DFT results

With r2SCAN meta-GGA, we obtain for the Ba-Rh-Pd-Au compound Ba$_{6}$Rh$_{2}$PdAu (space group R3) a zz component of the Au electric-field-gradient tensor in its principal axis system of -12.0 ×10²¹ V/m² and an Au-site field-gradient asymmetry parameter of 0.00.

Calculations on ScMgIr (space group I4mm) with r2SCAN meta-GGA yield a zz component of the Ir electric-field-gradient tensor in its principal axis system of -3.92 ×10²¹ V/m², an Ir-site field-gradient asymmetry parameter of 0.00, an absolute value of eQV_zz/h at the iridium nucleus of 77.3 MHz and a highest-frequency Ir NQR line of 38.7 MHz.

With r2SCAN meta-GGA, we obtain for the Ca-Y-Ga compound CaY$_{2}$Ga$_{2}$ (space group P4/mbm) a zz component of the Ga electric-field-gradient tensor in its principal axis system of -3.66 ×10²¹ V/m², a Ga-site field-gradient asymmetry parameter of 0.44, an absolute value of eQV_zz/h at the gallium nucleus of 15.2 MHz and a highest-frequency Ga NQR line of 7.82 MHz.

With r2SCAN meta-GGA, we obtain for the strontium gold silicide Sr$_{3}$AuSi$_{2}$ (space group Pnma) a zz component of the Au electric-field-gradient tensor in its principal axis system of 48.0 ×10²¹ V/m², an Au-site field-gradient asymmetry parameter of 0.04, an absolute value of eQV_zz/h at the gold nucleus of 635 MHz and a highest-frequency Au NQR line of 317 MHz.

Calculations on Hg$_{2}$AsP$_{2}$Cl (space group C2/c) with r2SCAN meta-GGA yield a zz component of the Hg electric-field-gradient tensor in its principal axis system of -53.9 ×10²¹ V/m², a Hg-site field-gradient asymmetry parameter of 0.21, an absolute value of eQV_zz/h at the mercury nucleus of 505 MHz and a highest-frequency Hg NQR line of 254 MHz.

Calculations on the Ir-Pt-Zn-Al compound IrPtZnAl (space group P4mm) with r2SCAN meta-GGA yield a zz component of the Ir electric-field-gradient tensor in its principal axis system of -1.26 ×10²¹ V/m², an Ir-site field-gradient asymmetry parameter of 0.00, an absolute value of eQV_zz/h at the iridium nucleus of 24.9 MHz, a highest-frequency Ir NQR line of 12.4 MHz, a zz component of the Pt electric-field-gradient tensor in its principal axis system of -9.61 ×10²¹ V/m² and a Pt-site field-gradient asymmetry parameter of 0.00.

Calculations on YbHgSn (space group P63mc) with r2SCAN meta-GGA yield a zz component of the Hg electric-field-gradient tensor in its principal axis system of 7.91 ×10²¹ V/m², a Hg-site field-gradient asymmetry parameter of 0.00, an absolute value of eQV_zz/h at the mercury nucleus of 74.0 MHz and a highest-frequency Hg NQR line of 37.0 MHz.

With r2SCAN meta-GGA, we obtain for the yttrium palladium platinum silicide YPdPt$_{2}$Si$_{2}$ (space group P-3m1) a zz component of the Pt electric-field-gradient tensor in its principal axis system of 8.80 ×10²¹ V/m² and a Pt-site field-gradient asymmetry parameter of 0.00.

Calculations on KNiAu$_{3}$(CN)$_{6}$ (space group P312) with r2SCAN meta-GGA yield a zz component of the Au electric-field-gradient tensor in its principal axis system of -85.4 ×10²¹ V/m², an Au-site field-gradient asymmetry parameter of 0.06, an absolute value of eQV_zz/h at the gold nucleus of 1129 MHz and a highest-frequency Au NQR line of 565 MHz.

Calculations on the Ca-La-Mg-Ir compound CaLa$_{2}$MgIr (space group P4/mmm) with r2SCAN meta-GGA yield a zz component of the La electric-field-gradient tensor in its principal axis system of -6.32 ×10²¹ V/m² and a La-site field-gradient asymmetry parameter of 0.50.

Calculations on the copper mercury indium telluride CuHgInTe$_{3}$ (space group Cm) with r2SCAN+rVV10 yield a zz component of the Hg electric-field-gradient tensor in its principal axis system of -8.21 ×10²¹ V/m² and a Hg-site field-gradient asymmetry parameter of 0.63.

With r2SCAN meta-GGA, we obtain for Li8AuIn2 (space group R-3m) a zz component of the Au electric-field-gradient tensor in its principal axis system of 11.0 ×10²¹ V/m², an Au-site field-gradient asymmetry parameter of 0.00, an absolute value of eQV_zz/h at the gold nucleus of 145 MHz and a highest-frequency Au NQR line of 72.7 MHz.